DFT-PBEsol run on ordered Ge0.0625Si0.9375 in Amm2, neutral He interstitial defect, 32-atom host supercell, Si-rich regime finished: formation energy = 0.99 eV
WC run on Pt4NiCu4, (001) thin film, slab thickness of about 7 Å, indexed in the ordered cell, Cu atoms nearest the surface replaced with Li finished: work function = 4.02 eV